First-principles data

crystal; system; method; remark; electric quadrupole coupling constant C_Q of the O-17 nucleus [MHz]
InGaZnO4 (amorphous, low density, 5.53 g/cm³); "O atom (bonded to 2 Ga and 1 Zn; 2.88 Å from the defect) at interstitial H (charge -1; as H on metal; nearest metals Zn at 1.7 Å, In at 1.9 Å, Ga at 3.1 Å, Ga at 3.4 Å and Zn at 3.4 Å)"; LAK on r2SCAN geometries; "such values missed their lab check; a learned potential made the glass; usually not the lowest form at this charge"; 5.24